First-principles data

formula & space group & functional & remark & result \\
\hline
ordered Al0.25In0.75Sb0.25As0.75 & Pm & PET-OMat-S (machine-learned potential) & - & shear modulus (VRH average) 23.48 GPa; modulus of elasticity (Hill average) 60.41 GPa; Voigt-Reuss-Hill Poisson ratio ν_VRH 0.287; Vickers hardness predicted by an empirical model 3.545 GPa; isotropic aggregate VP 3.947 km/s; speed of sound (shear waves, polycrystal) 2.159 km/s \\
cesium thallium selenide (CsTlSe) & C2/m & PET-OMat-S (machine-learned potential) & - & shear modulus (VRH average) 4.27 GPa; modulus of elasticity (Hill average) 11.45 GPa; Voigt-Reuss-Hill Poisson ratio ν_VRH 0.343; isotropic aggregate VP 1.840 km/s; speed of sound (shear waves, polycrystal) 0.900 km/s; Debye temperature derived from elastic moduli 85.42 K \\
Ba2Ag2SO3 & Fmmm & MACE-MPA-0 (machine-learned potential) & - & shear modulus (VRH average) 29.53 GPa; modulus of elasticity (Hill average) 77.25 GPa; Γ-point frequency of the computational cell's topmost phonon branch 482.6 cm^-1; Voigt-Reuss-Hill Poisson ratio ν_VRH 0.308; isotropic aggregate VP 4.239 km/s; speed of sound (shear waves, polycrystal) 2.233 km/s \\
TaWV2C4 & P3m1 & PET-OMat-S (machine-learned potential) & - & shear modulus (VRH average) 165.2 GPa; modulus of elasticity (Hill average) 422.1 GPa; elastic modulus C11 544.1 GPa; elastic modulus C12 177.4 GPa; elastic modulus C13 171.6 GPa; elastic modulus C33 738.2 GPa \\
ordered Mg0.5Cd0.5O & R3m & GGA-PBEsol & - & shear modulus (VRH average) 28.36 GPa; modulus of elasticity (Hill average) 78.25 GPa; elastic modulus C11 149.5 GPa; elastic modulus C12 78.64 GPa; elastic modulus C13 80.47 GPa \\
Ta2Nb intermetallic & P4/nmm & PET-OMat-S (machine-learned potential) & - & shear modulus (VRH average) 16.07 GPa; modulus of elasticity (Hill average) 46.82 GPa; elastic modulus C11 226.1 GPa; elastic modulus C12 158.3 GPa; elastic modulus C13 157.8 GPa; elastic modulus C33 227.0 GPa \\
ordered RbAl0.5Ga0.5Si0.5Ge0.5 & Cm & PET-MAD-S 1.6 (machine-learned potential) & - & shear modulus (VRH average) 24.29 GPa; modulus of elasticity (Hill average) 58.62 GPa; Γ-point frequency of the computational cell's topmost phonon branch 428.6 cm^-1; ΔH_mix relative to Rb2Ga2SiGe (P-6m2) and Rb2Al2SiGe (P-6m2) 0.677 meV/atom; Voigt-Reuss-Hill Poisson ratio ν_VRH 0.206; isotropic aggregate VP 4.385 km/s \\
W2RhC & P63/mmc & MACE-MPA-0 (machine-learned potential) & - & shear modulus (VRH average) 101.2 GPa; modulus of elasticity (Hill average) 266.8 GPa; elastic modulus C11 325.3 GPa; elastic modulus C12 146.4 GPa; elastic modulus C13 218.6 GPa; elastic modulus C33 462.4 GPa \\
scandium indium nitride (Sc2InN3) & P-3m1 & PET-OMAD-S (machine-learned potential) & - & shear modulus (VRH average) 114.7 GPa; modulus of elasticity (Hill average) 288.1 GPa; elastic modulus C11 385.1 GPa; elastic modulus C12 118.7 GPa; elastic modulus C13 103.2 GPa; elastic modulus C33 353.2 GPa \\
Cs2AgRhF6 & Fm-3m & PET-MAD-S 1.6+D3(BJ) (machine-learned potential) & - & shear modulus (VRH average) 16.37 GPa; modulus of elasticity (Hill average) 44.69 GPa; elastic modulus C11 74.66 GPa; elastic modulus C12 45.61 GPa; elastic modulus C44 17.72 GPa; Voigt-Reuss-Hill Poisson ratio ν_VRH 0.365 \\
niobium molybdenum nickel silicide (NbMoNi4Si6) & Pm & MACE-MPA-0 (machine-learned potential) & doubtful: it relaxed to a cell whose proportions differ from the given one's by over 8% & shear modulus (VRH average) 43.25 GPa; modulus of elasticity (Hill average) 119.1 GPa; Γ-point frequency of the computational cell's topmost phonon branch 383.6 cm^-1; ΔH_mix relative to MoNi2Si3 (R3m) and NbNi2Si3 (R3m) -25.95 meV/atom; Voigt-Reuss-Hill Poisson ratio ν_VRH 0.377; isotropic aggregate VP 6.095 km/s \\
ordered BeZnSe0.5S1.5 & C2 & PET-OMAD-S (machine-learned potential) & - & shear modulus (VRH average) 44.44 GPa; modulus of elasticity (Hill average) 112.4 GPa; Voigt-Reuss-Hill Poisson ratio ν_VRH 0.265; isotropic aggregate VP 5.957 km/s; speed of sound (shear waves, polycrystal) 3.368 km/s; Debye temperature derived from elastic moduli 432.4 K \\
LaGa6Si & P4/mmm & PET-MAD-S 1.6 (machine-learned potential) & - & shear modulus (VRH average) 27.46 GPa; modulus of elasticity (Hill average) 73.15 GPa; elastic modulus C11 103.7 GPa; elastic modulus C12 60.97 GPa; elastic modulus C13 50.80 GPa; elastic modulus C33 120.9 GPa \\
strontium bismuth oxide (Sr2Bi2O7) & Imma & MACE-MPA-0 (machine-learned potential) & - & shear modulus (VRH average) 53.89 GPa; modulus of elasticity (Hill average) 134.3 GPa; Voigt-Reuss-Hill Poisson ratio ν_VRH 0.246; isotropic aggregate VP 4.870 km/s; speed of sound (shear waves, polycrystal) 2.828 km/s; Debye temperature derived from elastic moduli 372.3 K \\
CrMoAu10 intermetallic & C2/m & PET-OMat-S (machine-learned potential) & - & shear modulus (VRH average) 32.30 GPa; modulus of elasticity (Hill average) 87.20 GPa; Γ-point frequency of the computational cell's topmost phonon branch 178.3 cm^-1; ΔH_mix relative to CrAu5 (C2/m) and MoAu5 (C2/m) 7.009 meV/atom; Voigt-Reuss-Hill Poisson ratio ν_VRH 0.350; isotropic aggregate VP 2.875 km/s \\
Mg2LaAg intermetallic & F-43m & PET-OMAD-S (machine-learned potential) & - & shear modulus (VRH average) 8.41 GPa; modulus of elasticity (Hill average) 23.68 GPa; elastic modulus C11 50.14 GPa; elastic modulus C12 38.68 GPa; elastic modulus C44 10.88 GPa; Voigt-Reuss-Hill Poisson ratio ν_VRH 0.407 \\